GGA-PBE gives a neutral vacant S site (VS) (next to 1 Al and 3 Cr) in CuAlCr4S8 in F-43m (28-atom supercell, referenced to the pure elements) an energy of formation of 3.36 eV.
PBE+D3(BJ) gives Li2AlGaI8 in I-42m a mass density of 4.606 g/cc, a ⟨d_NN⟩ of 2.680 Å, a lattice parameter a of 6.187 Å, a c lattice constant of 21.20 Å, a Ga–neighbour distance averaged over the 4 closest atoms of 2.732 Å and an Al–neighbour distance averaged over the 4 closest atoms of 2.625 Å.
GGA-PBE gives a (010) slab of BaSrCuO3 in Imm2 (film 6.0 angstroms in thickness) a density of states N(E) averaged over approximately E_F ± 0.2 eV of 0.441 states/eV per atom.
RPBE predicts that a (010) slab of MgZnO2 in C2/m (film 4.5 angstroms in thickness) (remark: doubtful: it includes the strain energy of another functional's geometry) has a surface formation energy of 1.95 J m-2.
r²SCAN predicts that an O-for-N substitution (ON) in Ti3Zn3N in Fd-3m (1 in every 4 substituted) has a density of states N(E) averaged over approximately E_F ± 0.4 eV of 0.653 states/eV per atom.
GGA-PBEsol gives a neutral Li vacancy in LiAg3 in P63/mmc (under +3% of biaxial strain in the (0001) plane, 24-atom cell, Ag-rich) an energy of formation of 1.16 eV.
r²SCAN predicts that the (11-20) surface of InAlPSb in R3m (6.5 Å film) has a surface formation energy of 0.69 J m-2.
LDA gives a (11-20) slab of Ga2NAs in R3m (film 7.1 angstroms in thickness) an EA of 4.51 eV.
PBE+D3(BJ) gives a 2D sheet of TaIrS4 in Pmn21 (thickness of 2 layers) a ⟨d_NN⟩ of 2.393 Å, a thickness excluding van der Waals radii of 9.115 Å and an average spacing between neighboring layers of 5.783 Å.
HSE gives the (11-20) surface of HgZnSe2 in P3m1 (8.3 Å film) an ionization potential (IP) of 6.21 eV.
r²SCAN predicts that a (10-11) slab of Ag in R-3m (film 7.4 angstroms in thickness) has a surface formation energy of 0.94 J m-2. Experimentally, Ag (Fm-3m) has a mean surface energy of 1.12 J/m² (solid at melting point).
GGA-PBEsol gives L10 PdAu (remark: doubtful) a density of states N(E) averaged over approximately E_F ± 0.4 eV of 0.718 states/eV per atom.